1. gaseous AlH(nBu), name: butylhydridoaluminium: binary-encounter-Bethe (BEB) theory on Hartree-Fock orbitals with an ωB97M-V threshold (remark: not checked against measurements) electron-impact TICS at 50 eV 14.2 Å², electron-impact TICS at 70 eV 14.7 Å², electron-impact TICS at 100 eV 13.9 Å², electron-impact TICS at 200 eV 10.7 Å², electron-impact TICS at 500 eV 6.10 Å², electron-impact TICS at 1000 eV 3.66 Å²
2. gaseous Rh(allyl), name: (allyl)rhodium: binary-encounter-Bethe (BEB) theory on Hartree-Fock orbitals with an ωB97M-V threshold (remark: not checked against measurements; Hartree-Fock's electronic state may differ from DFT's) electron-impact TICS at 50 eV 14.3 Å², electron-impact TICS at 70 eV 14.9 Å², electron-impact TICS at 100 eV 14.5 Å², electron-impact TICS at 200 eV 11.6 Å², electron-impact TICS at 500 eV 6.88 Å², electron-impact TICS at 1000 eV 4.19 Å²
3. gaseous Mo(CO)(CNMe), name: carbonyl(methyl isocyanide)molybdenum: binary-encounter-Bethe (BEB) theory on Hartree-Fock orbitals with an ωB97M-V threshold (remark: not checked against measurements; Hartree-Fock's electronic state may differ from DFT's; a ground state's spin is unsure) electron-impact TICS at 50 eV 14.8 Å², electron-impact TICS at 70 eV 15.6 Å², electron-impact TICS at 100 eV 15.2 Å², electron-impact TICS at 200 eV 12.2 Å², electron-impact TICS at 500 eV 7.28 Å², electron-impact TICS at 1000 eV 4.44 Å²
4. gaseous InMe2, name: dimethylindium: binary-encounter-Bethe (BEB) theory on Hartree-Fock orbitals with an ωB97M-V threshold (remark: not checked against measurements) electron-impact TICS at 50 eV 10.2 Å², electron-impact TICS at 70 eV 10.7 Å², electron-impact TICS at 100 eV 10.3 Å², electron-impact TICS at 200 eV 8.17 Å², electron-impact TICS at 500 eV 4.88 Å², electron-impact TICS at 1000 eV 3.00 Å²
5. gaseous Rh(N2), name: (dinitrogen)rhodium: binary-encounter-Bethe (BEB) theory on Hartree-Fock orbitals with an ωB97M-V threshold (remark: not checked against measurements; Hartree-Fock's electronic state may differ from DFT's) electron-impact TICS at 50 eV 7.62 Å², electron-impact TICS at 70 eV 8.07 Å², electron-impact TICS at 100 eV 8.00 Å², electron-impact TICS at 200 eV 6.66 Å², electron-impact TICS at 500 eV 4.10 Å², electron-impact TICS at 1000 eV 2.54 Å²
6. gaseous ZnEt2(NMe3), name: diethyl(trimethylamine)zinc: binary-encounter-Bethe (BEB) theory on Hartree-Fock orbitals with an ωB97M-V threshold (remark: not checked against measurements) electron-impact TICS at 50 eV 23.2 Å², electron-impact TICS at 70 eV 24.7 Å², electron-impact TICS at 100 eV 24.3 Å², electron-impact TICS at 200 eV 19.6 Å², electron-impact TICS at 500 eV 11.8 Å², electron-impact TICS at 1000 eV 7.28 Å²
7. gaseous GaMe2(OH2), name: aquadimethylgallium: binary-encounter-Bethe (BEB) theory on Hartree-Fock orbitals with an ωB97M-V threshold (remark: not checked against measurements) electron-impact TICS at 50 eV 11.5 Å², electron-impact TICS at 70 eV 12.0 Å², electron-impact TICS at 100 eV 11.7 Å², electron-impact TICS at 200 eV 9.38 Å², electron-impact TICS at 500 eV 5.68 Å², electron-impact TICS at 1000 eV 3.53 Å²
8. gaseous Ru(CO)2(PMe3), name: dicarbonyl(trimethylphosphine)ruthenium: binary-encounter-Bethe (BEB) theory on Hartree-Fock orbitals with an ωB97M-V threshold (remark: not checked against measurements; Hartree-Fock's electronic state may differ from DFT's) electron-impact TICS at 50 eV 22.2 Å², electron-impact TICS at 70 eV 23.7 Å², electron-impact TICS at 100 eV 23.3 Å², electron-impact TICS at 200 eV 18.9 Å², electron-impact TICS at 500 eV 11.3 Å², electron-impact TICS at 1000 eV 6.88 Å²